* HfZrN2 (P-6m2): DFT (LDA) (remark: doubtful: it includes the strain energy of another functional's geometry) formation energy -2.36 eV per atom
* FeCo2Sn3 (Pmma): PET-OMat-S (machine-learned potential) shear modulus (Hill average) 25.00 GPa, Young's modulus (Hill average) 69.23 GPa
* HgZnS2 (P3m1): SevenNet-0 (machine-learned potential) lowest optical phonon at the zone centre (negative if imaginary) 45.87 cm⁻¹
* InAlSb$_2$ (R3m, no. 160): RPBE+D3 theoretical widest gap near the Fermi level 0.578 eV, theoretical gap between filled and empty levels 0.578 eV
* ScInN2 (C2/m): DFT-PBE theoretical smallest direct gap 1.477 eV
* bcc lithium metal, Zr at a substitutional site (ZrLi), 1-in-54 replacement: DFT-r2SCAN density of states within about 0.4 eV of the Fermi level 0.501 states/eV per atom
* SnGe3 (R3m), (11-20) surface, 8.3 Å film, hydrogen-capped: DFT-PBEsol electron affinity 3.72 eV
* InGaZnO4 (R3m), (11-20) surface, 4.9 Å film: DFT (LDA) (remark: doubtful: the cells may differ in a second way, such as a distortion that only some of them made, so their differences needn't come from the stated change) ionization potential 6.04 eV
* ZrGa$_2$(010) (Cmmm, no. 65), film thickness 13.0 Å: DFT-PBE mean distance to the nearest neighbour 2.806 Å, distance between the film's outermost nuclei 10.99 Å, shortest distance between two atoms 2.761 Å
* Bi$_3$Sb$_3$Se$_4$Te$_5$ (Cm, no. 8), nanosheet, 1L nanosheet: MACE-MPA-0+D3(BJ) (machine-learned potential) formation energy -0.20 eV per atom
* LiSn$_2$As$_2$(11-20) (R-3m, no. 166), film thickness 6.0 Å: DFT-r2SCAN (remark: doubtful: it includes the strain energy of another functional's geometry) surface energy 0.61 J/m²
* Ti$_2$Ga(10-10) (P6$_3$/mmc, no. 194), film thickness 7.8 Å: vdW-DF-C09 theoretical band gap 0.00 eV
* Nb2WMo2 (I4/mmm): MACE-MPA-0 (machine-learned potential) (remark: without LO-TO splitting) highest zone-center phonon frequency 264 cm⁻¹
* CsCl-type cobalt aluminide(110), film thickness 12.1 Å: DFT-r2SCAN (remark: doubtful: it includes the strain energy of another functional's geometry) surface energy 2.45 J/m²
* 2H-tin disulfide, nanosheet, 4-layer: HSE06@PBE theoretical band gap 2.20 eV [observed: SnS2 (P-3m1): band gap 2.27 eV (monolayer)]
* Fe2Ni (I4/mmm), neutral N interstitial, 27-atom cell: DFT-HSE06 net spin moment of the cell 60.25 μB, largest spin moment on one atom 3.267 μB
* AlSi$_5$Ge$_6$ (P3m1, no. 156), closely spaced impurity pair: DFT-PBE theoretical widest gap near the Fermi level 0.214 eV, theoretical gap between filled and empty levels 0.000 eV
* WMoN$_2$(11-20) (P-6m2, no. 187), film thickness 7.1 Å: r2SCAN+rVV10 density of states within about 0.2 eV of the Fermi level 0.540 states/eV per atom
* In$_2$Ga$_2$SbP$_3$ (Cmm2, no. 35): MACE-MPA-0 (machine-learned potential) shear modulus (Hill average) 28.73 GPa, Young's modulus (Hill average) 74.73 GPa, highest zone-centre vibration of the computed cell 320.7 cm⁻¹, energy of mixing from In4SbP3 and Ga4SbP3 in the P-43m structure 13.48 meV/atom, Poisson's ratio (Hill average) 0.301, Vickers hardness (empirical estimate) 4.338 GPa
* HfZrN (Pmn2$_1$, no. 31), neutral antisite Hf on the Zr sublattice (HfZr), pure-element reservoirs, 24-atom supercell: DFT-r2SCAN formation energy 0.07 eV
* GaAlN$_2$ (P3m1, no. 156): DFT-PBEsol theoretical band gap 2.66 eV
* Co2Al3 (C2/m), (100) surface, 11.1 Å film: DFT-PBE work function 4.06 eV
* Ir$_2$B$_3$ (C2/m, no. 12): DFT-PBE density of states within about 0.2 eV of the Fermi level 0.314 states/eV per atom
* TaSi$_3$C$_4$ (P3m1, no. 156): DFT-PBEsol elastic constant C33 490.8 GPa, elastic constant C44 67.04 GPa, Poisson's ratio (Hill average) 0.271, longitudinal speed of sound in a polycrystal 8.031 km/s, transverse speed of sound in a polycrystal 4.502 km/s, elastic Debye temperature 665.2 K
* Be$_3$Zn$_3$S$_4$Se$_2$ (Cm, no. 8): SevenNet-0 (machine-learned potential) bulk modulus 72 GPa
* Ta$_3$Nb$_3$CN$_5$ (P4mm, no. 99): DFT-PBE density of states within about 0.4 eV of the Fermi level 0.398 states/eV per atom
* epsilon-cobalt monosilicide, substitutional Al on the Si site (AlSi), Al doping level: 6.25%: DFT-PBEsol lattice constant a 4.408 Å, mean distance from the doped site to its 13 nearest neighbours 2.550 Å, change in volume per atom 0.650 %
* Ga$_2$Al$_2$Sb$_3$As (Pm, no. 6): DFT-r2SCAN (remark: doubtful: it includes the strain energy of another functional's geometry) energy of mixing from GaAlSb2 and GaAlAs2 in the R3m structure 17.72 meV/atom
* platinum disulfide, neutral antisite S on the Pt sublattice (SPt) in a sheet, 36 atoms per supercell: DFT-PBE ionization potential 5.58 eV
* Ge$_3$Si$_5$ (R3m, no. 160): DFT-r2SCAN theoretical widest gap near the Fermi level 0.798 eV, theoretical gap between filled and empty levels 0.798 eV
* WMoS2Te2 (Cm): PET-OMAD-S+D3(BJ) (machine-learned potential) (remark: without LO-TO splitting) highest zone-center phonon frequency 399 cm⁻¹
* Zn₂Mg₆BN (P4/mmm, No. 123), neutral boron-on-zinc antisite defect, 40-atom cell, chemical potentials of the pure elements: r2SCAN+rVV10 (remark: doubtful) formation energy 1.59 eV